Computed values

Au1 Fe1 Pd6 [#123]; EAM (force field); compression modulus: 189 GPa
Hg6 S5 Se1 [#156]; PET-MAD-S 1.6 (machine-learned potential); compression modulus: 52 GPa
Cs1 N6 W2 [#227]; PET-OMAD-S (machine-learned potential); compression modulus: 86 GPa
Fe1 Mn1 Ni1 Pt1 [#99]; PET-OMat-S (machine-learned potential); compression modulus: 178 GPa
Ba3 Se1 Si1 [#221]; DFT-PBE; compression modulus: 22 GPa
K2 P4 S7 [#15]; PET-OMAD-S (machine-learned potential); compression modulus: 13 GPa
Cd8S4Se3Te [Pm]; Stillinger-Weber (force field); compression modulus: 56 GPa
C4 Ta1 V3 [#187]; MACE-MPA-0 (machine-learned potential); compression modulus: 224 GPa
Co2 Ir1 Ni1 [#123]; MACE-MPA-0 (machine-learned potential); compression modulus: 230 GPa
Al1 B2 In1 N4 [#115]; PET-OMat-S (machine-learned potential); compression modulus: 224 GPa
C4 Nb1 V3 [#221]; DFT-PBE; compression modulus: 298 GPa
Cd3 N1 Zn1 [#221]; BLYP; compression modulus: 66 GPa
B2 SiRu, cell parameters taken from AlRu; PET-OMat-S (machine-learned potential); compression modulus: 184 GPa
Gd1 Mg1 [#221], cell parameters taken from MgSc; MACE-MPA-0 (machine-learned potential); compression modulus: 72 GPa
Au1 Sc1 Sn1 [#216], cell parameters taken from LuAuSn; DFT-PBEsol; compression modulus: 70 GPa
Mg3 O4 Zn1 [#123]; DFT (LDA) (remark: doubtful); compression modulus: 177 GPa
S1 Se1 Sn2 [#166]; vdW-DF-cx; compression modulus: 54 GPa
cupric selenide [#216]; DFT-r2SCAN; compression modulus: 78 GPa
As3 Bi1 Ga12 P6 Sb2 [#1]; PET-OMat-S+D3(BJ) (machine-learned potential); compression modulus: 65 GPa
NiSi2 [Fm-3m]; DFT (LDA); compression modulus: 167 GPa
cubic diamond (carbon); SevenNet-l3i5 (machine-learned potential); compression modulus: 451 GPa [experimental value: bulk modulus = 443 GPa (diamond, 298 K)]
C2 Nb1 Ti1 [#123]; DFT-PBEsol; compression modulus: 296 GPa
fcc gold; DFT-r2SCAN; compression modulus: 155 GPa [experimental value: bulk modulus = 166 GPa (298 K)]
Ag1 Co1 Cu1 [#156]; MACE-MPA-0 (machine-learned potential); compression modulus: 123 GPa